Task: estimate the HSE06 on r2SCAN+rVV10 geometries result for a freestanding (101)-oriented ZrO₂ thin film 8 cation layers thick, cut from the ferroelectric orthorhombic Pca2_1 phase (polar axis c, with 1 × (F⁻ added on the positive face and H⁺ added on the negative face) per 37 Å² cell) (remark: not checked against measurements; sensitive to the arrangement of H; the k-mesh can miss a band edge).
Answer: electron affinity from the bulk CBM at the positive polar surface 2.07 eV and EA (bulk band edge, negative polar face) 1.32 eV

Task: estimate the one-shot HSE06 on r2SCAN+rVV10 orbitals and geometries result for a free-standing (-101) film of 8 cation layers cut from monoclinic (P21/c) Hf0.5Zr0.5O2 (Hf and Zr in alternate planes, in-plane lattice relaxed, with areas as cut, bare) (remark: not checked against measurements; the k-mesh can miss a band edge).
Answer: E_ea relative to the bulk conduction-band edge (mean of both sides) 2.13 eV

Q: What does r2SCAN+rVV10 give for a free-standing (011) film of 8 cation layers cut from monoclinic (P21/c) HfO2 (2×1 cell, bare) (remark: not checked against measurements; the k-mesh can miss a band edge)?
A: The E_ea relative to the bulk conduction-band edge (mean of both sides) is 1.81 eV.

Q: What does one-shot HSE06 on r2SCAN+rVV10 orbitals and geometries give for a free-standing (001) film of 5 cation layers cut from rutile (P42/mnm) TiO2 (bare) (remark: not checked against measurements; one-shot gaps come out too wide in this compound; the k-mesh can miss a band edge)?
A: The E_ea relative to the bulk conduction-band edge (mean of both sides) is 2.53 eV.